## hexagonal Ga2Y (P6/mmm), dilute limit of Mg doping
DFT (r2SCAN) results
heat of solution of Mg on Y's site: 0.24 eV
heat of solution of Mg on Y's site at saturation: 0.60 eV
change of volume by one atom of Mg on Y's site: -1.4 Å³
binding energy of Mg on Y's site with a vacancy: 0.22 eV